Simulation summary

trigonal CuCd$_{2}$ZnO$_{4}$ in P3m1 was studied in DFT (r2SCAN), where its electronic DOS in a window of about ±0.2 eV centered on the Fermi energy equals 0.334 states/eV per atom, its degree of spin polarisation around E$_{F}$ equals -85.36 % and its maximum local spin moment equals 0.561 μB.